DFT results

Crystal, Space group, Case, Method, Carbon–titanium bond distance in the defect center [Å]
HfZrO4, Pc, "C on O's site next to Ti on Hf's site, polar orthorhombic phase, Hf and Zr in alternate (001) planes, charge -2, at a 4-fold site of O, C1 symmetry", RPBE at r²SCAN's lattice, 1.884